With DFT-r2SCAN, we obtain for a Sn dopant on a Si site in A15 Nb3Si [Pm-3n] (site fraction 1/8) an a of 5.127 angstrom, an average bond length at the dopant site (12 nearest neighbors) of 2.948 angstrom and a per-atom volume change ΔV/V0 of 1.664 %.

Calculations on a (010) slab of monoclinic Al2Si2O7 [P21/c] (4.7 Å thick film) with DFT-HSE06 yield a VBM depth below vacuum of 8.6 eV.

Calculations on Ga4TeS3 [Cm] with PBEsol+D3(BJ) (remark: doubtful: it includes the strain energy of another functional's geometry) yield a ΔHf of -0.6 eV per atom.

Calculations on B substituting for C in NbCrGaC [P63mc] (1 in 8) with DFT-HSE06 yield a DOS within ~0.4 eV of EF of 0.393 states/eV per atom.